Simulation summary

r2SCAN run on titanium (Ti) (P6_3/mmc), Rh_i diffusion finished: m_Rh, lowest-energy state = 0 Bohr magnetons, relaxation volume in the lowest-energy state = 15.4 Å^3, d_min(Rh-Ti) in the lowest-energy configuration = 2.31 Å
DD-PBE0 on HSE06 geometries run on zinc-blende gallium(III) arsenide, V_As-B_Ga pair, charge 0, spin 1/2, about Cs symmetry, nucleus: Ga with 4 As at 2.45 to 2.49 Å, 3.92 Å from the atom with the most spin, mean of 2 alike (remark: this charge is never the stable one) finished: integrated spin magnetization in the atom's Voronoi volume = 0.006 electrons
PBEsol run on a single Co adatom on bare InAs(110) (remark: the same calculation in r2SCAN+rVV10 missed its lab check on metal adatoms; a lower site was missed; the adatom is metastable, as it's lower once it enters or rearranges the surface; it lies within the top layers, so is no ordinary adatom) finished: adatom adsorption energy, E_ads = E(slab+atom) − E(slab) − E(atom) = -3.556 eV
r2SCAN+rVV10 run on (2×1)-reconstructed Si0.5Ge0.5(100) surface with each dimer atom terminated by one chlorine atom, etch step (*Si)2SiCl2 → the surface without it + SiCl2(g) (SiCl2 leaving; once the site has reacted with 1 HCl), at the Si that starts bonded to Cl at 2.06, Cl at 2.07, Si at 2.36 and Si at 2.38 Å, whose 2.36 Å bond breaks, whose 2.38 Å bond breaks, 1.22 nm² cell (remark: includes the strain of a crowded layer; one random arrangement of the alloy; other bonds change too) finished: ΔZPE for the barrier (transition state minus initial state) = -0.06 eV, zero-point correction to the reaction energy to the separated products = -0.09 eV
r2SCAN+rVV10 run on a-SiO2 terminated by OH at an areal density of 4.1 nm⁻², band of the Si-O stretch of OH bonded to Ru and Si (one mode per cell) at the reacting site before the step O-H* + O-Ru(EtCp)* → (O)2Ru* + EtCpH (earlier: Ru(EtCp)(dmpd) binds at O-H and loses dmpd as Hdmpd; dmpd = 2,4-dimethylpentadienyl), 1.5 nm² cell (remark: one small patch, and a learned potential made the glass) finished: mean internuclear distance r of the bonds taking part in the stretch = 1.656 Å, longitudinal Cartesian force constant between the bonded atoms = 21.2 eV/Å², share of the assigned vibration in the band = 72 %
r2SCAN with spin–orbit coupling + a Boltzmann size-effect model run on CaNiIn4 (Cmcm), averaged over orientations, single crystal with fully diffuse surfaces (remark: not checked against measurements; its bulk resistivity comes from a calculation that missed its lab check) finished: thin-film resistivity at 295 K and 5 nm thickness = 32.9 uOhm cm, thin-film resistivity at 295 K and 10 nm thickness = 24.6 uOhm cm, thin-film resistivity at 295 K and 20 nm thickness = 20.1 uOhm cm, thin-film resistivity at 295 K and 50 nm thickness = 17.4 uOhm cm
optB88-vdW//rev-vdW-DF2 run on elementary step SiH2I2* → SiH2I* + I* on the Si termination of NbSi2(10-12) at 16.3 nm⁻² F precoverage, 1.53 nm² cell (remark: the same calculation in rev-vdW-DF2 missed its lab check on clean surfaces' barriers; the layer has a lower arrangement that the search missed; the surface itself rearranges; the layer rearranges into a higher form than its reference, and a lower one may exist; may include a further rebuilding of the surface; only an estimate, as no saddle converged; it binds differently on the clean surface) finished: TS energy shift, covered minus clean surface, gas-referenced = 3.27 eV
rev-vdW-DF2 run on surface step CH3CCCCH2(ads) → CH3CC(ads) + CH2C(ads) on Al/Rh-terminated RhAl(110) with a preadsorbed AlCl coverage of 4.9 nm⁻², 1.01 nm² cell (remark: this method missed its lab check on clean surfaces' barriers; an adsorbed state may be short-lived) finished: activation barrier relative to the adsorbed reactant = 1.23 eV
r2SCAN run on additional H atom in a-Ta50Si20N30, mean over cells, most stable site half filled in equilibrium with ideal H2 gas (remark: not checked against measurements; a learned potential made the glass) finished: log₁₀(p/bar) of the gas at 25 °C = 1.9, log₁₀(p/bar) of the gas at 100 °C = 2.9, log₁₀(p/bar) of the gas at 400 °C = 4.8
r2SCAN+rVV10 run on (2×1) Si(100) with one hydrogen atom chemisorbed on each atom of the surface dimers, etch step (*Si)2(*SiH)Si• + HBr(g) → (*Si)2(*SiH)SiBr + H(g) (the dangling bond taking Br from HBr), 1.18 nm² cell finished: Si-Br distance at the transition state (a bond that the reaction forms) = 2.36 Å, scissile Br–H bond length in the transition structure = 1.90 Å, lower-bound value of the transition structure's imaginary frequency = 324 1/cm
CCSD(T)//ωB97X-D3(BJ) run on the gas-phase protolysis SiCl(NH2)3 + NH3 → Si(NH2)4 + HCl (remark: the same calculation in ωB97M-V missed its lab check on activation energies) finished: enthalpy of the singlet transition state for step 2 of 2 relative to the separated reactants at 298 K = 4.7 kJ mol⁻¹
PBEsol run on Mo-for-Co substitution at the coincidence-site-lattice interface of CoSi2(111) (Si-terminated) and TaN(0001) (WC-type, Ta-terminated), one solute atom per 0.86 nm², matched at 7:12 surface cells, rotated by 10.9°, TaN strained by -2.2% and -2.2% (remark: not checked against measurements; an idealized interface, with no sites tried inside the TaN) finished: segregation energy from its most stable form, off the lattice sites beside an empty Co site, in bulk CoSi2 (negative if bound) (most stable site) = -1.45 eV
DD-r2SCAN run on β-gallia, Cd_Ga, in its lowest form at each charge (remark: not checked against measurements) finished: lowest diagonal component of the elastic dipole tensor in its principal axes, for charge state -1 and a Fermi level at the valence band edge (positive if it swells the crystal) = 11.8 eV, middle principal elastic dipole moment at charge -1, Fermi level at VBM (sign convention: positive expands the crystal) = 13.6 eV, largest principal value of the elastic dipole tensor in charge state -1 with the Fermi level at the VBM (positive for lattice expansion) = 16.9 eV
HISS run on amorphous tin zinc oxide (Sn:Zn = 2:1 in atomic ratio) with interstitial hydrogen, Fermi level at the conduction band minimum, against ½H2 (remark: a learned potential made the glass; not checked against measurements; some of its traps are shallow in r2SCAN, and may ionise in a larger cell) finished: standard deviation of the defect formation energy across sites (q = -1) = 0.68 eV
rev-vdW-DF2 run on S out-diffusion at the Si/Ti-terminated C54-TiSi2(131) surface, axes a < b < c, 1.4 S atoms/nm², from its most stable site 2.15 to 4.3 Å deep to that on the surface (remark: not checked against measurements; a host atom moved far off its site; metastable, as a structure with a displaced host atom lies over 1 eV lower; a lower minimum on the inner side makes the barrier from there higher; the saddle leads to a state with a displaced host atom; not the effective barrier, as the route passes a lower minimum that would trap the atom) finished: transition-state energy relative to the initial state, excluding zero-point energy = 0.26 eV
rev-vdW-DF2 run on bare m-ZrO2(001) surface, ordered monolayer of the sulfonic acid C18H38O3S (R-SO3H → RSO3* + H*, R = octadecyl, H* on a surface anion), 2.48 molecules per nm², 2 per cell (remark: not checked against measurements; the surface may rebuild to a lower form; includes a rearrangement of the surface) finished: reaction energy per molecule relative to the uncoated surface and gas-phase molecules (negative = favorable) = -4.12 eV, area-normalised energy of reaction between the uncoated substrate and the vapour (negative when exothermic) = -10.2 eV/nm²
PBEsol on r2SCAN geometries run on molybdenum monocarbide (MoC) (P-6m2), vacancy-mediated Be diffusion, on Mo's site, paired with a vacancy of Mo (remark: the same calculation in r2SCAN missed its lab check) finished: activation energy of diffusion at a fixed vacancy concentration = 2.26 eV
r2SCAN run on 4H-carborundum, N_i-As_Si pair, 4H polytype, charge +1, C1 symmetry, local vibrational mode: the 2nd highest of 4 finished: ν_harm = 1017 1/cm, harmonic vibrational frequency with the defect's ¹⁴N replaced by ¹⁵N = 991 1/cm
r2SCAN+rVV10 run on hydroxylated α-Al2O3(0001), with 15.3 bridging OH per nm², reaction O-H* + GeBr4 → O-GeBr3* + HBr (first ligand exchange), 1.37 nm² cell finished: zero-point correction to the adsorption energy of the unreacted molecule = 0.01 eV, ZPE(separated products) − ZPE(separated reactants) = -0.15 eV
RPBE//rev-vdW-DF2 run on bond-breaking step that turns adsorbed SiH2CH3 into adsorbed SiHCH3 plus hydrogen adatom on Si/Ti-terminated Ti5Si3(0001) (remark: not checked against measurements; the program warned about an electronic state) finished: ΔE of reaction with adsorbates at infinite separation = -0.44 eV
rev-vdW-DF2 with spin-orbit coupling run on a 4-layer stack of GaS in AbbA BccB CaaC AccA stacking, sites lettered from the bottom, anions in capitals (remark: not checked against measurements) finished: difference in mean electrostatic potential at the atomic sites (layer 2 minus layer 1, counted from the bottom) = -9.1 mV, difference in mean electrostatic potential at the atomic sites (layer 3 minus layer 2, counted from the bottom) = -16.2 mV, difference in mean electrostatic potential at the atomic sites (layer 4 minus layer 3, counted from the bottom) = -6.9 mV
HSE06-D3(BJ)//r2SCAN+rVV10 run on clean InP(110) surface, reaction Ga(C2H5)3(g) → Ga(C2H5)2* + C2H5* (dissociative adsorption; Ga(C2H5)2 goes to the P atom and C2H5 to the In atom) at two bonded surface atoms (bare In and bare P), 1.47 nm² cell (remark: its k-points omit Γ, so the gap may be too wide) finished: computed band gap of the thin slab before the reaction step (surface states included) = 2.37 eV, E_HOMO (slab, vs. vacuum, before reaction) = -5.83 eV, energy of the slab's lowest unoccupied state relative to the vacuum level before reaction = -3.46 eV, computed band gap of the thin slab at the transition state (surface states included) = 2.41 eV, computed final-state thin-slab band gap (products adsorbed, surface states included) = 2.42 eV
HSE06 run on F on O's site in amorphous In-Ga-Zn oxide (In:Ga:Zn = 3:2:1), at an O site originally bonded to Ga at 1.91 Å, In at 2.17 Å, In at 2.21 Å, Zn at 2.24 Å (remark: a learned potential made the glass; not checked against measurements; one site in one model; includes a lasting rearrangement of the glass) finished: Fermi level, counted upwards from the conduction band minimum, at which the ion takes two electrons and parts into a neutral O vacancy and a distant ion (charge +1) = 0.83 eV
RPBE//rev-vdW-DF2 run on AlCl3 adsorbed on Al-terminated NiAl(100) (remark: the same calculation in rev-vdW-DF2 missed its lab check on binding energies) finished: harmonic ΔG_ads at 200 °C, 10 Pa = -0.63 eV, harmonic ΔG_ads at 300 °C, 10 Pa = -0.38 eV, harmonic ΔG_ads at 400 °C, 10 Pa = -0.14 eV